AgAlSiSe4 [I-4], under uniaxial strain of +2% in the [001] direction, other dimensions fixed / DFT-r2SCAN / ⟨d_NN⟩: 2.368 angstrom / shortest Si–X distance (X in the first shell): 2.297 angstrom / longest Si–neighbour distance in the first coordination sphere: 2.297 angstrom